According to PBE, CrCuFeNi (110) (space group P4mm) (film thickness 6.9 Å) (remark: doubtful: it includes the strain energy of another functional's geometry) has a surface energy of 2.1 J/m².
At the PET-OMAD-S (machine-learned potential) level, AlGeNa (100) (space group P4/nmm) (film thickness 12.4 Å) shows a surface energy of 0.6 J/m².
At the PBEsol level, a (001)-oriented film of LiI (lithium iodide) (≈15 Å thick, Li → Ag substitution at the outermost Li sites) shows a mean distance to the nearest neighbour of 2.925 Å, a height between the outermost atoms of 12.24 Å and a distance from a replaced site to the nearest atom of the rest of the film of 2.871 Å.
At the PBE level, a neutral Te vacancy in rock-salt SnTe (space group Fm-3m) (32-atom cell, Sn-rich) shows a formation energy of 1.2 eV.
According to PBEsol, ScAlO3 (scandium aluminate) (space group R3c) has a lowest optical phonon at the zone centre (negative if imaginary) of 236.0 cm⁻¹, a mean electronic relative permittivity of 4.228, a long-wavelength refractive index (mean over directions) of 2.056 and a birefringence (extraordinary less ordinary index) of -0.061.
At the HSEsol level, a sheet of Sn2S3Se (space group Pm) (2 layers) shows a theoretical smallest direct gap of 1.752 eV.
According to PBEsol, Cu2Ni (space group Immm) has a density of states within about 0.2 eV of the Fermi level of 0.582 states/eV per atom and a mean Fermi velocity of 4.561 10⁵ m/s.
At the PBEsol level, GeO4Ti (space group P-421m) shows a theoretical smallest direct gap of 1.444 eV.